Computed values

Compound, Symmetry, System, Method, Result
SnPb2Cd2S5, "R3m, No. 160", on the lattice of Mg2Pb2SnS5, PBEsol, mean nearest-neighbor separation 2.763 angstrom; average distance from the Cd site to its 6 nearest neighbors 2.699 angstrom
GaAlNa2S4, "I-42m, No. 121", on the lattice of Na2AlGaSe4, r2SCAN, mean nearest-neighbor separation 2.530 angstrom; average distance from the S site to its 2 nearest neighbors 2.321 angstrom
Rb2HfCl6, P-3m1, on the lattice of Rb2TiCl6, r2SCAN, mean nearest-neighbor separation 2.678 angstrom; average distance from the Hf site to its 6 nearest neighbors 2.446 angstrom
CdLiTeI, "R3m, No. 160", on the lattice of LiMgTeI, r2SCAN, mean nearest-neighbor separation 2.751 angstrom; average distance from the Cd site to its 4 nearest neighbors 2.819 angstrom
tellurium trioxide (TeO3), "R-3c, No. 167", "+3% uniaxial strain along [0001], other dimensions held", r2SCAN, mean nearest-neighbor separation 1.930 angstrom; shortest Te nearest-neighbour distance 1.930 angstrom; distance from Te to its farthest first-shell neighbor 1.930 angstrom
AuCa2, "Cmce, No. 64", "+1% uniaxial strain along [100], other dimensions held", r2SCAN, mean nearest-neighbor separation 2.925 angstrom; shortest Ca nearest-neighbour distance 2.925 angstrom; distance from Ca to its farthest first-shell neighbor 2.967 angstrom
Al3Ni2Ti, "P4/mmm, No. 123", on the lattice of CoNi2Al3, r2SCAN, mean nearest-neighbor separation 2.431 angstrom; average distance from the Ti site to its 8 nearest neighbors 2.640 angstrom
SnInSb, "P3m1, No. 156", "+1.5% uniaxial strain along [0001], other dimensions held", r2SCAN, mean nearest-neighbor separation 3.030 angstrom; shortest Sn nearest-neighbour distance 2.980 angstrom; distance from Sn to its farthest first-shell neighbor 3.223 angstrom